Task: estimate the r2SCAN molecular dynamics result for the recoil ejection of AlF2 from the surface of reconstructed OH-terminated amorphous Al₂O₃ after addition of HF at 5.4 per nm² (kick away from the surface along its normal, on AlF₂ as a whole, 2 Al-O and 1 Al-F anchoring bonds, Al 1.29 Å below the topmost atom, 1.11 nm² cell, 0 K) (remark: not checked against measurements; may be off, as the trajectory didn't conserve energy well; a learned potential made the glass).
Answer: estimated final outward KE of escaped AlF₃(OH₂) following a recoil of 10.2 eV 0.34 eV